DFT results

PBE0-D3(BJ) run on gas-phase reaction SiH3(CF3) → SiH2 + CHF3 (remark: the same calculation in ωB97M-V missed its lab check) finished: activation enthalpy at 298 K (one step) = 289.0 kJ/mol, activation entropy at 298 K and 1 bar (one step) = 11 J/(mol K)
r²SCAN+rVV10 run on bare Ru(0001), reaction C5H5* + H* → CpH (ligand's removal by adsorbed hydrogen; following CpH → C5H5* + H*), 1.01 nm² cell (remark: not checked against measurements) finished: reaction energy (to the separated products) = 3.31 eV, reaction energy (to the adsorbed products, before desorption) = 0.64 eV, desorption energy of the gaseous product = 2.66 eV
CCSD(T)//ωB97X-D3(BJ) run on electron-induced dipolar dissociation of gaseous IrF(CO)2 into F⁻ and Ir(CO)2⁺ (remark: not checked against measurements; a ground state's spin is unsure) finished: thermochemical threshold energy at 0 K = 9.82 eV
r²SCAN+rVV10 run on pseudomorphic Ti on bare TiN(111), ending in Ti finished: biaxial misfit strain (positive if stretched) (against its own hcp (0001)) = 2.0 %
r²SCAN+rVV10 run on single Re atom on freestanding pristine monolayer GaS, where it lands finished: Bader charge of Re = 0.38 e, Hirshfeld moment of Re = 4.62 μB, net spin moment = 5 μB, shortest Re-S distance = 2.69 Å
r²SCAN-D4//ωB97X-D3(BJ) run on gas-phase dissociative electron attachment e⁻ + GeHMeCl → GeHMe⁻ + Cl (remark: not checked against measurements) finished: thermochemical threshold energy at 0 K = 2.38 eV
r²SCAN+rVV10 run on polar orthorhombic (Pca21) ZrO2 with La on 6.25% of the cation sites and H on 3.12% of the anion sites, stress-free, one quasi-random Zr30La2O62H2 cell (remark: not checked against measurements) finished: mean optical permittivity = 5.05
HISS run on monoclinic HfO2 (P21/c), F–vacancy complex (F_O–V_O), on the O site with 3 Hf neighbours at a mean 2.08 Å and the O site with 3 Hf neighbours at a mean 2.08 Å, net spin 1 μB at charge +2 and 0 μB at charge +1, in a metastable form at charge +1 (remark: the pair isn't bound at some charges; this method missed its lab check) finished: transition level above valence band (+2/+1) = 4.56 eV, transition level below conduction band (+2/+1) = 2.02 eV
DD-PBE0 run on N on O's site in amorphous Ga-Zn oxide (Ga:Zn = 5:1), at an O site originally bonded to Ga at 1.84 Å, Ga at 1.92 Å, Ga at 1.96 Å (remark: a learned potential made the glass; not checked against measurements, and a related check on crystals missed; a single hole may be bound too weakly; one site in one model) finished: effective correlation energy U = 0.70 eV
transition-state theory on rev-vdW-DF2//r²SCAN+rVV10 run on methyl-functionalized amorphous SiO2 (model of SiOCH) with 2.8 Si-CH3/nm² and 1.4 OH/nm², reaction OH* + MeSO3H → O3SMe* + H2O (MeSO3H = methanesulfonic acid), 1.45 nm² cell, gas at 10 Pa (remark: not checked against measurements; one patch of a glass that a learned potential made; the slab may have a lower form) finished: Arrhenius activation energy of desorption of the gaseous product (250 °C) = 0.26 eV, log10 of the rate constant of desorption of the gaseous product in s⁻¹ (250 °C) = 11.7
harmonic transition-state theory on optB88-vdW//rev-vdW-DF2 run on dissociation step N2H4(ad) → 2 NH2(ad) on Rh(111) initially covered with 1.9 × 10¹⁴ acac per cm², 1.57 nm² cell, acac: acetylacetonate (remark: the same calculation in rev-vdW-DF2 missed its lab check on clean surfaces' barriers) finished: log10 of the forward rate constant in s⁻¹ (200 °C) = 7.5, log10 of the forward rate constant in s⁻¹ (300 °C) = 8.6, log10 of the forward rate constant in s⁻¹ (400 °C) = 9.4, log10 of the backward rate constant in s⁻¹ (300 °C, per site at unit coverages) = -0.2
r²SCAN+rVV10 run on orthorhombic ZrO2 (Pca21, No. 29) with 6.25% of its cations replaced by Sr, one (001) cation plane being filled before the adjacent one is started, and 3.12% of its O sites left vacant to balance the charge, stress-free, Zr30Sr2O62 cell finished: mean Born effective charge of Sr = 2.61 e, mean Born effective charge of Zr = 5.34 e, mean Born effective charge of O = -2.67 e
ωB97X-D3(BJ) run on gaseous Sn(tBu)(NMe2)3⁻, doublet, anion of: (tert-butyl)tris(dimethylamido)tin finished: zero-point energy = 9.912 eV
PBEsol + Landauer transport run on bcc W(001)/C/bcc W(001) junction with 8.3 C atoms per nm², listed from the bottom up, close-packed rows parallel (remark: the same calculation in r2SCAN missed its lab check on sharp joins of pure metals; an idealized interface) finished: specific resistance = 1.32 fΩ m², mean electron reflection probability = 55.9 %, Landauer conductance per area = 0.4229 ×10¹⁵ S/m²
transition-state theory on optB88-vdW//r²SCAN+rVV10 run on amorphous Al2O3 with 7.2 OH/nm², reaction O-[C4H12NSi]* + WF6 → O-WF5* + [C4H12NSi]F at a full inhibitor layer of bis(dimethylamino)dimethylsilane (bound by SiMe2(NMe2)2 + H* → SiC4H12N* + C2H7N; 1.8 per nm²), less one molecule per cell,, 1.11 nm² cell, gas at 10 Pa (remark: not checked against measurements; an unconfirmed saddle; one patch of a glass that a learned potential made; other bonds change too; the slab has a lower form; with estimated vibrations) finished: log10 of the rate constant of the reaction from the adsorbed state in s⁻¹ (400 °C) = 7.6
r2SCAN run on amorphous InGaZnO4 of low density (5.53 g/cm³), Zn atom (bonded to 4 O; 3.04 Å from the defect) at interstitial H (charge -1; as a hydroxyl; nearest metals Ga at 2.4 Å, In at 2.6 Å, In at 2.8 Å, Ga at 2.8 Å and In at 2.8 Å) (remark: such values missed their lab check; a learned potential made the glass; the structure isn't a minimum in HSE06; metals trap two of the electrons, and in HSE06 such forms are almost never as stable as charge +1; includes a lasting rearrangement of the glass) finished: quadrupole coupling C_Q of ⁶⁷Zn = -21.7 MHz, field-gradient asymmetry η = 0.53
optB88-vdW//rev-vdW-DF2 run on BH2 on the (111) surface of iridium (remark: the same calculation in rev-vdW-DF2 missed its lab check) finished: formation energy (against BH3(g) and H2(g)) = -2.03 eV
LDA run on Ruddlesden-Popper-type Sr4Ti3O10, (001) film at -1% biaxial strain, space group Cmce, the ideal Ruddlesden-Popper cell's axes a ≤ b (remark: not checked against measurements) finished: lattice constant a = 3.811 Å, lattice constant b = 3.811 Å, lattice constant c = 27.979 Å, volume per formula unit = 203.13 Å³, mean bond angle at the anions that join octahedra = 173.7 degrees
transition-state theory on rev-vdW-DF2//r²SCAN+rVV10 run on clean Co(0001) surface, reaction Ru(EtCp)2 → C14H17Ru* + H* (by C-H scission; Ru(EtCp)2 = bis(ethylcyclopentadienyl)ruthenium) at a full inhibitor layer of butanethiol (bound by BuSH → C4H9S* + ½ H2; 6.1 per nm²), 1.47 nm² cell, gas at 10 Pa (remark: not checked against measurements; a surface atom is drawn up, over an unknown barrier; from a constrained structure, not a true saddle; the final products' energy is unknown; with estimated vibrations) finished: log10 of the net rate per site in s⁻¹, ignoring competing reactions (150 °C) = -57.1, log10 of the net rate per site in s⁻¹, ignoring competing reactions (250 °C) = -46.4, log10 of the net rate per site in s⁻¹, ignoring competing reactions (350 °C) = -39.2
transition-state theory on rev-vdW-DF2//r²SCAN+rVV10 run on fluorinated wurtzite ZnO(10-10), with 11.9 F per nm², ligand transfer F* + SiCl4 → Cl* + SiFCl3, which hands Cl to a top Zn atom (originally bonded to 4 F and 1 O; already with 1 Cl in place of as many F), 1.34 nm² cell (remark: r2SCAN+rVV10 missed its lab check on barriers; the surface is metastable, as it has a lower form) finished: log10 of the rate of crossing the barrier in s⁻¹ (from the gas at 1 Torr, per free site, 150 °C) = -2.5, log10 of the rate of crossing the barrier in s⁻¹ (from the gas at 1 Torr, per free site, 250 °C) = -1.9, log10 of the rate of crossing the barrier in s⁻¹ (from the gas at 1 Torr, per free site, 350 °C) = -1.4, log10 of the rate constant of crossing the barrier in s⁻¹ (from the adsorbed state, 150 °C) = 4.7, log10 of the rate constant of crossing the barrier in s⁻¹ (from the adsorbed state, 250 °C) = 6.1, log10 of the rate constant of crossing the barrier in s⁻¹ (from the adsorbed state, 350 °C) = 7.0
r2SCAN run on Si substituting for Co at the Σ5 (310)[001] symmetric tilt grain boundary in fluorite CoSi2, one antisite atom per 0.89 nm² (remark: not checked against measurements) finished: segregation energy from a substitutional site in bulk CoSi2 (negative if bound) (most stable site) = -1.24 eV
r²SCAN with HSE06 band edges run on beta-Si3N4, P atom occupying a N lattice site, on the 6h site with 3 Si neighbours at a mean 1.74 Å (remark: such peaks were too low in GaN) finished: emission peak if radiative (electron capture at charge +1) = 3.56 eV
HSE06 run on zircon-type ZrSiO4, Hf atom occupying a Zr lattice site (remark: this charge state isn't settled) finished: distance from the Hf atom to its nearest neighbour, O (charge 0) = 2.13 Å, displacement of the Hf atom from the lattice site (charge 0) = 0.00 Å
optB88-vdW//r²SCAN+rVV10 run on amorphous TiO2 with 4.1 OH per nm², reaction O-H* + MoO2Cl2 → O-MoO2Cl* + HCl, 1.46 nm² cell (remark: not checked against measurements; one patch of a glass that a learned potential made) finished: reaction energy (from the separated reactants to the adsorbed products) = -1.04 eV, reaction energy (from the separated reactants to the separated products) = -0.55 eV, desorption energy of the gaseous product = 0.49 eV